Simulation summary

Q: What does BEEF-vdW give for the (010) facet of Au2Ag7Ga2 [C2/m] (12.0 Å thick layer)?
A: The density of states within about 0.2 eV of the Fermi level is 0.336 states/eV per atom.

Q: What does LDA give for K2Pd2CoS4 [Fmmm]?
A: The density of states within about 0.2 eV of the Fermi level is 0.411 states/eV per atom, the spin polarisation near the Fermi level is -99.52 % and the largest spin moment on one atom is 0.892 μB.

Task: estimate the PBEsol result for the (110) facet of Cr4Rh4Ni5 [I4/m] (19.4 Å thick layer) (remark: doubtful).
Answer: density of states within about 0.2 eV of the Fermi level 1.324 states/eV per atom, spin polarisation near the Fermi level 10.03 % and largest spin moment on one atom 2.549 μB

Task: estimate the HSE06 result for the (110) facet of TiTa2NbC4 [P4mm] (11.0 Å thick layer).
Answer: density of states within about 0.2 eV of the Fermi level 0.276 states/eV per atom

Q: What does PBEsol give for the (10-10) facet of ScAu5 [P-62m] (4.3 Å thick layer) (remark: doubtful)?
A: The density of states within about 0.2 eV of the Fermi level is 0.611 states/eV per atom.

Task: estimate the HSE06 result for the (100) facet of Ti2Si [I4/mcm] (12.2 Å thick layer).
Answer: density of states within about 0.2 eV of the Fermi level 0.457 states/eV per atom

Task: estimate the r2SCAN result for a (001) slab of Y3AlSe2 (around 13 Å in thickness, indices relative to the ordered structure's axes, outermost Y exchanged for Sc).
Answer: density of states within about 0.2 eV of the Fermi level 0.218 states/eV per atom

Q: What does r2SCAN-L give for a (100) slab of NiAgZn4 (film thickness ca. 13 Å, Miller indices {001} referred to the underlying tetragonal lattice)?
A: The density of states within about 0.2 eV of the Fermi level is 0.307 states/eV per atom.

Task: estimate the HSE06 result for the (11-20) facet of InGaAs2 [R-3m] (9.6 Å thick layer).
Answer: density of states within about 0.2 eV of the Fermi level 0.128 states/eV per atom

Task: estimate the HSE06 result for the (10-10) facet of MnFeSi [P-62m] (5.5 Å thick layer).
Answer: density of states within about 0.2 eV of the Fermi level 0.235 states/eV per atom, spin polarisation near the Fermi level 27.77 % and largest spin moment on one atom 3.829 μB

Task: estimate the r2SCAN+SOC result for the (100) facet of BaPtIn3 [P4/nmm] (4.8 Å thick layer) (remark: doubtful).
Answer: density of states within about 0.2 eV of the Fermi level 0.532 states/eV per atom

Q: What does PBEsol give for HfCo2P2 [P-3m1]?
A: The density of states within about 0.2 eV of the Fermi level is 0.763 states/eV per atom, the shear modulus (Hill average) is 85.48 GPa, the Young's modulus (Hill average) is 224.0 GPa, the elastic constant C11 is 301.4 GPa, the elastic constant C12 is 139.6 GPa and the elastic constant C13 is 147.4 GPa.